Simulation summary

crystal	theory	valence-band edge of AgScO$_2$ above that of LiF [eV]	conduction-band edge of AgScO$_2$ above that of LiF [eV]
R-3m AgScO2(01-12) on Fm-3m LiF(100)	r²SCAN+rVV10 with HSE06 band edges	4.17	-4.16